r2SCAN meta-GGA predicts that VBiO5 [C2/c] (+0.75% biaxial strain in the (001) plane) has a distance from bismuth to the furthest atom in its first coordination sphere of 2.127 Å and a lattice strain Δd/d0 of the (001) planes of -0.372 %.